Calculated properties

compound	system	method	remark	segregation energy at the most stable site, relative to a substitutional site in bulk IrAl (negative = favorable segregation) [eV]
IrAl (CsCl prototype), Σ5 (310)[001] symmetric tilt GB, Ni on Al site	A = 0.85 nm² per solute	r²SCAN	not checked against measurements	-0.28